## Co3Pt2 (space group P-3m1), on the lattice of Co3Ni2
DFT-PBEsol results
average distance from each atom to its closest neighbor: 2.340 Å
average nearest-neighbor distance at the 12-coordinate Pt site: 2.558 Å

## tetragonal NaAlSiO$_{4}$ (space group #82)
SevenNet-0+D3(BJ) (machine-learned potential) results
modulus of rigidity (Hill average): 32.24 GPa
Young's modulus E in the Hill approximation: 81.69 GPa
c$_{11}$: 105.4 GPa
c$_{12}$: 25.83 GPa
c$_{13}$: 44.50 GPa
c$_{33}$: 85.19 GPa
measured: NaAlSiO4 (nepheline, P63): shear modulus = 28.2 GPa (natural mineral, Southeast Tuva), Young's modulus = 70.1 GPa (natural mineral, Southeast Tuva)